| compound | system | functional | remark | log10 of the reaction probability per collision from the gas (300 °C, if the layer doesn't block it) |
|---|---|---|---|---|
| reaction Ru(cymene)(chd)* → Ru(chd)* + cymene* on Ru(10-15) precovered with 11.8 H per nm² | 1.69 nm² cell, chd: 1,3-cyclohexadiene, cymene: p-cymene | harmonic transition-state theory on optB88-vdW//rev-vdW-DF2 | the same calculation in rev-vdW-DF2 missed its lab check on clean surfaces' barriers; the barrier may be far too high, as the path may not begin at the reactant's lowest pose; the barrier may be far too high, as the top wasn't joined to the reactant; no saddle, as the path falls straight to the products; may be too fast, as any rise to the separated fragments isn't counted | 0.0 |
| elementary step HCHO* → HCO* + H* on EtCp-covered Rh(111) (1.9 EtCp nm⁻²) | cell cross-section 1.57 nm^2 | harmonic transition-state theory on r²SCAN+rVV10//rev-vdW-DF2 | the same calculation in rev-vdW-DF2 missed its lab check on clean surfaces' barriers; any barrier to entering the layer is left out; the slab's lower magnetic state isn't used | 0.0 |